InCuSb (F$\bar{4}$3m) by DFT-PBEsol → intraband plasma frequency ω$_p$ (isotropic average) 7.497 eV, direction-averaged resistivity scaling figure of merit (ρ$_{0λ}$) 10.01 10⁻¹⁶ Ω m²
CoSi$_2$ (P4/mmm) by PBEsol+DMFT → highest long-lived on-site d-electron moment in the paramagnetic (PM) phase 0.198 μB, highest instantaneous on-site magnetic moment of the d electrons 1.299 μB, quasiparticle mass enhancement factor m*/m$_b$ 1.322